DFT results

[hybrid DFT (HSE06)] ZrO2 on Al2O3 (both amorphous), O atom (bonded to 1 Al at 1.76 Å and 2 Zr at 2.00 to 2.39 Å; 2.1 Å from the defect's centre; 0.4 Å into the amorphous ZrO2 from the interface) at an O vacancy (charge +1; spin moment 1 μB; 0.5 Å into the amorphous Al2O3 from the interface) in a stack (remark: one small model of the interface): IAO atomic charge of oxygen in the electronic ground state = -0.82 e
[HSE06 ΔSCF on r2SCAN+rVV10 geometries] Ge(100)-(2×1), with one OH and one H on each dimer, and every OH on the same side of the row, O atom (in C9H21O3Ti; bonded to C and Ti; one of 3 alike) of the adsorbed product of the step O-H* + Ti(OiPr)4 → O-Ti(OiPr)3* + iPrOH, coverage 0.78 per nm² (remark: its lab check passed, but had no case like this; the product may have lower forms): E_B(O 1s) (adsorbate-free surface E_vac = 0, calibrated to one experimental line) = 535.84 eV
[r2SCAN+rVV10] one Hf adatom at the triangular-microfaceted B step of the Ir(111) surface (remark: the program warned about an electronic state): distance to the nearest Ir atom at the step's foot = 2.56 Å, q_Bader at the step foot = 1.65 e, Hirshfeld spin moment, absolute value, at the step's foot = 0.00 μ_B
[dielectric-dependent r2SCAN hybrid on r2SCAN geometries] SiC (space group P63mc), Be on Si's site at the Si core of the basal 90° Shockley partial, 4H polytype, Burgers vector 1/3⟨1-100⟩, line along ⟨11-20⟩, glide plane (0001), core structure: glide set, with the double-period reconstruction, one defect per 12.3 Å of line (remark: the same calculation in r2SCAN missed its lab check in Si): defect–dislocation binding energy at midgap E_F, q = 0 at the core and q = -2 in the bulk, positive for attraction = 2.01 eV
[DD-PBE0 on HSE06 geometries] β-N4Si3, O_N–Hf_Si complex, charge 0, spin 1/2, on the N site with 3 Si at a mean 1.73 Å, about Cs symmetry, nucleus: O with 2 Si at 1.70 Å and 1 Hf at 2.08 Å, part of the defect, 2.08 Å from the atom with the most spin (remark: this charge is never the stable one): isotropic ¹⁷O hyperfine constant A_iso = 2.92 MHz, ¹⁷O anisotropic hfi parameter (A∥ − a)/2 = -2.18 MHz, ¹⁷O C_Q = -5.07 MHz, site spin magnetisation (Voronoi-cell integration) = 0.033 electrons
[LAK on r2SCAN geometries] amorphous In-Zn oxide (In:Zn = 2:1), O atom (bonded to 4 In; 3.62 Å from the defect) at interstitial H (charge +1; as a hydroxyl; nearest metals Zn at 2.4 Å, In at 2.6 Å, In at 2.8 Å, In at 2.9 Å and In at 3.0 Å) (remark: such values missed their lab check; a learned potential made the glass; the structure isn't a minimum in HSE06): nuclear quadrupole coupling constant C_Q of ¹⁷O = 4.00 MHz
[r2SCAN+rVV10] Si0.5Ge0.5(100)-(2×1), with one H on each dimer atom, band of the bend of GeH bonded to Ge and two Si (2 modes per cell) at the reacting site before the step Si-H* + Hf(NEtMe)4 → Si-Hf(NEtMe)3* + HNEtMe, 1.2 nm² cell (remark: not checked against measurements; one random arrangement of the alloy): I_IR per cell (E ⊥ surface) = 0.3 km/mol
[PBEsol on r2SCAN geometries] B2Zr (space group P6/mmm, #191), Rh dissolved, rich limits from the elemental reference phases or the onset of spontaneous vacancy formation, neglecting secondary compound phases (remark: the same calculation in r2SCAN missed its lab check; may not be converged with the cell's size; this route is in doubt): equilibrium E_a for Zr-vacancy-assisted diffusion from the ground-state site, Zr-rich = 12.19 eV, B-rich equilibrium activation enthalpy of diffusion via V_Zr, with its most stable site as the zero of energy = 6.85 eV